compound  symmetry  case  theory  tensile surface stress τ averaged over in-plane directions [N/m]
Hg-1212 (Ba<sub>2</sub>CaCu<sub>2</sub>HgO<sub>6</sub>)  -  (103) surface plane, terminated by a half layer of CaHg over CuO  r2SCAN  0.9
Ba<sub>2</sub>PdS<sub>3</sub>(001)  No. 71  terminated by S over Ba  r2SCAN+rVV10  0.9
Cd<sub>5</sub>TeS<sub>4</sub>(1110)  No. 119  terminated by Cd<sub>5</sub>TeS<sub>4</sub> over Cd<sub>5</sub>TeS<sub>4</sub>  r2SCAN+rVV10  0.2
NH<sub>4</sub>V(NH<sub>3</sub>)O(PO<sub>4</sub>)  No. 4  (100) surface plane, terminated by H over H and H  r2SCAN+U+rVV10  0.5
CuMnSbO<sub>6</sub>(100)  No. 102  terminated by 3 O over CuMnSb, pattern: 1 of 2 that end so  r2SCAN+U  2.7
ThCr<sub>2</sub>B<sub>6</sub>(121)  No. 71  terminated by 2 B over CrB  r2SCAN  2.6
RbSn<sub>2</sub>Br<sub>5</sub>(001)  No. 140  terminated by a half layer of Sn<sub>2</sub>Br over 2 Br  r2SCAN+rVV10  0.3
CaMgGe(100)  No. 62  terminated by Ca over Mg  r2SCAN  0.7
ZrRh<sub>4</sub>Zn<sub>2</sub>Ga(101)  No. 123  terminated by a half layer of Zn over Rh  r2SCAN  1.5
Hf<sub>2</sub>NbC<sub>3</sub>(10-12)  No. 164  terminated by Hf<sub>2</sub>NbC<sub>3</sub> over Hf<sub>2</sub>NbC<sub>3</sub>  r2SCAN  3.0
Fe<sub>10</sub>Si(112)  No. 12  terminated by Fe<sub>10</sub>Si over Fe<sub>10</sub>Si  r2SCAN  1.6
ZrCuGa<sub>2</sub>(001)  No. 123  terminated by a half layer of Ga over ZrCu  r2SCAN  0.8
Bi<sub>2</sub>NiCoO<sub>6</sub>(010)  No. 14  terminated by O over O and Bi  r2SCAN  1.7
Ba<sub>2</sub>RhN<sub>2</sub>(101)  No. 139  terminated by Ba over N  r2SCAN  1.0
α-Zr  P63/mmc  (10-10) surface, ending in Zr over Zr  r2SCAN  1.7
PuSi(100)  No. 62  terminated by Pu over Si  r2SCAN  0.9
Rb<sub>4</sub>P<sub>2</sub>S<sub>6</sub>·6H<sub>2</sub>O(010)  No. 14  terminated by 2 H (out of SH<sub>2</sub>) over O (out of RbO), Rb (out of RbO), S (out of SH<sub>2</sub>), Rb, H, HO, S, O, S, H, H, 2 P, H, H, S, O, S, HO, H, Rb, SH<sub>2</sub>, RbO, RbO, SH<sub>2</sub> and Rb  r2SCAN  0.1
Ti<sub>5</sub>TaC<sub>5</sub>(010)  No. 12  terminated by Ti<sub>5</sub>TaC<sub>5</sub> over Ti<sub>5</sub>TaC<sub>5</sub>  r2SCAN  3.2
Hf<sub>2</sub>SnC MAX phase(10-10)  No. 194  terminated by Sn (out of Hf<sub>2</sub>Sn) over 2 Hf (out of Hf<sub>2</sub>Sn) and 2 C  r2SCAN  1.8
Y5ScIn6  Immm  (100) surface, ending in Y5ScIn6 over Y5ScIn6  r2SCAN  1.6
BaAg<sub>6</sub>F<sub>12</sub>(10-11)  No. 166  terminated by Ag (out of AgF<sub>2</sub>) over 2 F (out of AgF<sub>2</sub>) and 2 F  r2SCAN  1.0
RhCu<sub>2</sub>(10-10)  No. 164  terminated by Cu over Rh  r2SCAN  1.0
SrCa15  P4/mmm  (114) surface, ending in SrCa15 over SrCa15  r2SCAN  -0.1
Ba<sub>3</sub>ZrSn<sub>2</sub>O<sub>9</sub>(10-10)  No. 164  terminated by a half layer of O over BaSnO, 2 O and BaZrO  r2SCAN  0.0
L10 PtZn(100)  -  terminated by a half layer of Pt over Zn  r2SCAN  1.8
Cd<sub>5</sub>SeS<sub>4</sub>(11-20)  No. 160  terminated by Cd<sub>5</sub>SeS<sub>4</sub> over Cd<sub>5</sub>SeS<sub>4</sub>  r2SCAN+rVV10  0.2
Ca<sub>3</sub>LaIr(001)  No. 12  terminated by Ca over La  r2SCAN  0.8
DyCuAs<sub>2</sub>(102)  No. 129  terminated by CuAs over Dy  r2SCAN  0.0
ZrFe<sub>4</sub>Si<sub>2</sub>(010)  No. 58  terminated by a half layer of Zr over Fe  r2SCAN  0.9
Ba<sub>4</sub>Ir<sub>2</sub>O<sub>9</sub>(0001)  No. 164  terminated by a half layer of Ba over BaO<sub>3</sub>  r2SCAN  0.7
NaYbS<sub>2</sub>(10-11)  No. 166  terminated by a half layer of S over a half layer of Yb, a half layer of S and Na  r2SCAN  0.2
AgCu<sub>2</sub>PSe<sub>4</sub>(101)  No. 121  terminated by a half layer of Ag over Se  r2SCAN  -0.6